Computed values

At the HSE06 level, F6 Fe1 Tl1 in R-3, #148 shows a computed Eg of 4.26 eV.

At the HSE06 level, As2 Nb1 P3 Ta4 in P63/mmc, #194 shows a computed Eg of 0.00 eV.

At the r2SCAN level, Cr2 K2 O8 Pb1 in R-3m, #166 shows a computed Eg of 2.65 eV.

At the r2SCAN level, Ba1 Ir1 Mn1 O6 in P312, #149 shows a computed Eg of 0.51 eV.

At the PBE level, Al1 K1 S2 in C2/c, #15 (no spin) shows a computed Eg of 3.37 eV.

According to r2SCANh, Hf2 O6 Sn1 in Pbcn, #60 has a computed Eg of 5.55 eV.

At the PBE level, Co1 Ge1 La1 in P4/nmm, #129 (no spin) shows a computed Eg of 0.00 eV.

According to r2SCAN, Fe2 Ni1 S6 Sn1 in P-3m1, #164 has a computed Eg of 0.10 eV.

According to GW (G0W0 from r2SCAN), Pt2 Rb1 Se3 in R-3m, #166 has a computed Eg of 1.74 eV.